First-principles data

Compound; Symmetry; System; Theory; Remark; Result
alpha-Al2O3; R-3c; Si on Al's site next to a vacancy of Al, charge -1, spin 1/2, about C1 symmetry, nucleus: Si with 6 O at 1.75 to 1.88 Å, part of the defect, 7.92 Å from the atom with the most spin; PBEsol on HSE06 geometries; the isotropic part lacks core polarization; "²⁹Si isotropic hf coupling (Axx + Ayy + Azz)/3 0.39 MHz; anisotropic ²⁹Si hyperfine constant b (A∥ = a + 2b) -0.08 MHz"
H loss from SiH3N(C(CH3)(NCH3))(CH3)* to give SiH2N(C(CH3)(NCH3))(CH3)* + H* on the Co/Si-terminated (110) facet of CoSi2; -; -; r²SCAN+rVV10//rev-vdW-DF2; "the same calculation in rev-vdW-DF2 missed its lab check; it probably has a faster way to split"; "barrier height from the adsorbed reactant to the transition state 0.07 eV; apparent activation energy relative to the gas-phase reactant -1.15 eV"
gaseous Si(NMe2)(OMe)3; -; name: (dimethylamino)trimethoxysilane; binary-encounter-Bethe (BEB) theory on G0W0 levels//ωB97X-D3(BJ); this method missed its lab check; σ_max (total electron-impact ionization) 25.5 Å²
SiO2/Al0.25Ga0.75N system (polar Al0.25Ga0.75N orientations); -; "N atom (bonded to 1 Al at 1.79 Å and 2 Ga at 1.84 to 1.85 Å; 0.0 Å from the defect's centre; 1.0 Å into the Al0.25Ga0.75N from the interface at the N face (000-1) of Al0.25Ga0.75N) at an N dangling bond (backed by two Ga and one Al) (charge -1; 1.0 Å into the Al0.25Ga0.75N from the interface at the N face (000-1) of Al0.25Ga0.75N) in a stack"; HSE06; one small model of the interface; IAO partial charge on N in the ground state -0.99 e
hydroxyl-covered monoclinic HfO2(001) with a bridging OH density of 7.6 × 10¹⁴ cm⁻²; -; F atom (bonded to Xe) of intact adsorbed XeF2, coverage 0.95 per nm²; r²SCAN on r²SCAN+rVV10 geometries; "at best metastable, as a reacted form is lower; less sure, as electrons probably drifted into a level that the hole pulls down"; "Bader charge of F with the core hole (hole charge included) 0.04 e; increase in the adsorbate's Bader electron population with the core hole (an overestimate of the charge transfer) 0.50"
cubic SrTiO3 (Pm-3m) doped with H on 2.08% of the O sites (1.0×10²¹ cm⁻³); -; periodic array of neutral dopants, at the undoped r2SCAN lattice, no spin-orbit coupling; HSE06 on r²SCAN geometries; not checked against measurements; dopant scattering strength for electrons 0.09 eV from the band edge at scattering vector 0.80 Å⁻¹, as rms matrix element times cell volume 2 eV Å³
O at the Σ3 (112) symmetric tilt boundary with a [1-10] tilt axis in fcc iridium; -; interstitial, 5.52 solute atoms per nm²; PBEsol + Landauer transport; "the same calculation in r2SCAN missed its lab check on pure metals' clean boundaries; may not be converged"; "ΔRA relative to the clean boundary 0.099 fΩ m²; ASR (area-specific resistance) 0.662 fΩ m²; mean electron reflection probability 57.1 %; Landauer–Büttiker conductance per unit area 0.8632 ×10¹⁵ S/m²"
monoclinic arsenic selenide; C2/m; Au_As defect, on the 4i site with 3 Se neighbours at a mean 2.47 Å; DD-RSH-CAM; "a lower state may be missing; spin-orbit coupling matters here, and is left out; less sure for a partly filled d or f shell; a charge may not be stable; this method missed its lab check"; "charge-state transition level (2+/1+) under the CBM 0.78 eV; charge-state transition level (1+/0) under the CBM 0.70 eV"
bare (-111) surface of monoclinic ZrO2; -; "F atom (in F4W; bonded to W, and to Zr of the surface; F-W 1.99 Å, F-surface Zr 2.26 Å) of the adsorbed product of the step WF5* → WF4* + F* (earlier: WF6 dissociates at its bond to F), coverage 0.75 per nm²"; r²SCAN ΔSCF on r²SCAN+rVV10 geometries; "not checked against measurements; the product may have lower forms"; "ΔBE(F 1s) vs. F bonded to W in WF6(g) -2.65 eV; initial-state component of the F 1s binding energy shift with respect to F bound to W in gaseous WF6 -1.49 eV; screening contribution to the F 1s binding energy shift with respect to F bound to W in gaseous WF6 -1.16 eV"
α-Ga2O3 (R-3c) with Ce/(Ce+Ga) = 6.25% (2.6×10²¹ cm⁻³); -; periodic array of neutral dopants, at the undoped r2SCAN lattice, no spin-orbit coupling; TASK on r²SCAN geometries; "not checked against measurements; dopant states pin the Fermi level, so the carrier count is an estimate"; Fermi level position above the CBM 0.261 eV
4H-silicon carbide; -; Mg_Si-As_Si associate, in its lowest form at each charge; DD-r²SCAN; not checked against measurements; "lowest eigenvalue of the elastic dipole tensor in charge state -1, with the Fermi level at the VBM (positive for lattice expansion) 12.8 eV; intermediate principal double-force moment of the defect (elastic dipole, positive = expansive), charge -1, Fermi level at the top of the valence band 13.3 eV; maximum principal elastic dipole, charge -1, EF − E_VBM = 0 (positive for expansion) 15.3 eV"
MoSi2(110) surface step SiFI3(a) → SiFI2(a) + I(a) (tetragonal phase, Mo/Si-terminated); -; -; RPBE//rev-vdW-DF2; it probably has a faster way to split; "barrier height from the adsorbed reactant to the transition state 0.30 eV; apparent activation energy relative to the gas-phase reactant -1.16 eV"
orthorhombic titanium disilicide; Cmcm; He bound to the Si vacancy, the lowest of the inequivalent Si sites; r2SCAN; not checked against measurements; "log10 of the vacancy-to-host-atom ratio at which half of the helium is trapped at 100 °C -33.5; log10 of the vacancy-to-host-atom ratio at which half of the helium is trapped at 400 °C -19.1; log10 of the vacancy-to-host-atom ratio at which half of the helium is trapped at 800 °C -12.4"
sinoite (disilicon dinitride oxide); -; O_N defect, net spin 0 μB at charge -1 and 1 μB at charge -2, in a metastable form at charge -1; HSE06; "one charge is never the lowest (negative U); such values missed their lab check"; "Franck–Condon energy EFC in final charge state -1, from the ground-state geometry of initial charge state -2 1.80 eV; Huang–Rhys factor in charge state -1, starting from the geometry of charge state -2 55; energy of the effective phonon mode at charge -1, 1D configuration coordinate for the -1/-2 transition 29 meV; energy of the effective phonon mode at charge -2, 1D configuration coordinate for the -1/-2 transition 32 meV; emission bandwidth at 0 K for hole capture by a center of charge -2 0.54 eV"
In2O3 in the amorphous state; -; O atom (neighbours In at 2.09 Å (which has 5 O), In at 2.15 Å (5 O), In at 2.19 Å (5 O), In at 2.31 Å (6 O)), defect-free, quenched sample 7; r2SCAN; "not checked against measurements; a learned potential made the glass"; O 1s XPS binding energy shift (initial-state approximation) referenced to the mean of all O sites in the defect-free film 0.08 eV
adjacent substitutional niobium (on the molybdenum site) and carbon (on the sulfur site) in free-standing monolayer 2H-MoS2; -; -; rev-vdW-DF2; "a lower bound, as the guest's own compounds aren't counted; not checked against measurements"; "formation energy when neutral (Mo-rich, with Nb from bcc Nb and C from graphite) 2.16 eV; formation energy when neutral (S-rich, with Nb from bcc Nb and C from graphite) 0.83 eV"